First-principles data

| Crystal | Space group | System | Method | Average volume per atom [Å³ per atom] |
|---|---|---|---|---|
| ordered Mg<sub>0.5</sub>Zn<sub>0.5</sub>O | #8 | at 4 GPa | PBEsol | 11.5 |
| Al1 Li1 O6 Ti2 | #25 | - | PBE | 13.4 |